DFT results

DFT-r2SCAN run on TaSn2 (space group P6222) finished: D(E) averaged from about 0.2 eV below to about 0.2 eV above E_F = 0.478 states/eV per atom